Crystal, Symmetry, Case, Theory, Remark, Result
"Al0.67Sc0.33N (wurtzite), Ga content 8.33% of cation sites", -, "(0001) film at +3% biaxial strain, one quasi-random Al28Sc16Ga4N48 cell, uniform polarization reversal through the layered hexagonal structure", DFT-r2SCAN, -, spontaneous polarization (half the charge switched along c) 90.1 μC/cm²
diamond cubic Si, Fd-3m, "interstitial Tc, charge 0, spin 1/2, about D2d symmetry, nucleus: Si with 4 Si at 2.36 Å, 6.08 Å from the atom with the most spin, mean of 8 alike", DFT-HSE06, sensitive to the k-mesh; the isotropic part lacks core polarization, principal ²⁹Si hyperfine value (smallest in size) -3.30 MHz; principal ²⁹Si hyperfine value (middle in size) -3.37 MHz; principal ²⁹Si hyperfine value (largest in size) -4.86 MHz
H transfer to the surface (SiH4* → SiH3* + H*) on the Si-terminated (112) slab of tetragonal MoSi2 with a preadsorbed F layer of 14.5 atoms nm⁻², -, 1.24 nm² cell, rev-vdW-DF2, "this method missed its lab check on clean surfaces' barriers; the layer has a lower arrangement that the search missed; the barrier may be too high, as the path starts above the reactants' lowest state; the saddle has no imaginary mode on a rigid slab; the surface itself rearranges; the layer rearranges into a higher form than its reference, and a lower one may exist; may include a further rebuilding of the surface", "energy of the transition state relative to the gas-phase reactant 0.87 eV; energy of the transition state less that on the clean surface, both relative to the gas 0.63 eV"
surface reaction SiCl3F(ads) → SiCl3(ads) + F(ads) on C49-TiSi2(021) with Si termination (lattice parameters a < c < b), -, -, rev-vdW-DF2, this method missed its lab check; DFT didn't follow the whole path, activation barrier from the adsorbed reactant 0.52 eV; energy of the transition state relative to the gas-phase reactant 0.18 eV